First-principles data

Cu2LiNa2FrP2 in #12 was studied in PBEsol (remark: doubtful: the cell and its end members may not have kept one structure), where its formation energy referenced to the R-3m phases of FrNa2Cu3P2 and FrNa2Li3P2 equals -16.18 meV/atom.